Task: estimate the DD-PBE0 on HSE06 geometries result for a S-on-N substitution next to a B-on-Al substitution (S_N–B_Al) in AlN (charge 0, spin 1/2, about Cs symmetry, nucleus: Al with 4 N at 1.87 to 1.93 Å, 3.09 Å from the atom with the most spin, mean of 2 alike) (remark: this charge is never the stable one; the isotropic part lacks core polarization).
Answer: isotropic ²⁷Al hyperfine coupling a 16.4 MHz and axial ²⁷Al hyperfine coupling b (A∥ = a + 2b) 1.25 MHz

Q: What does DD-PBE0 on HSE06 geometries give for a Ga-on-Al substitution next to a Cl-on-O substitution (Ga_Al–Cl_O) in corundum (Al2O3) (charge +2, spin 1/2, about C1 symmetry, nucleus: Al with 6 O at 1.81 to 2.02 Å, 1.86 Å from the atom with the most spin) (remark: the isotropic part lacks core polarization)?
A: The isotropic ²⁷Al hyperfine coupling a is -30.0 MHz and the axial ²⁷Al hyperfine coupling b (A∥ = a + 2b) is 0.93 MHz.